Within r2SCANh, NbIrTi6Sr16O32 (P-1, triclinic) is found to have a computed band gap of 1.9 eV.

VBa2KO5 (I4/mcm, tetragonal) was studied in HSE06, where its computed band gap equals 3.0 eV.